First-principles data

[DFT (r2SCAN)] HfAuZn (P-6m2): atomic volume = 17.4 Å3/atom
[DFT (r2SCAN)] Er2Mg2Ru (I4/mmm): ε2 at 0.5 eV excluding the intraband (Drude) term = 27, ε2 at 0.75 eV excluding the intraband (Drude) term = 21, ε2 at 1 eV excluding the intraband (Drude) term = 25, ε2 at 1.25 eV excluding the intraband (Drude) term = 32, ε2 at 1.5 eV excluding the intraband (Drude) term = 28, ε2 at 2 eV excluding the intraband (Drude) term = 19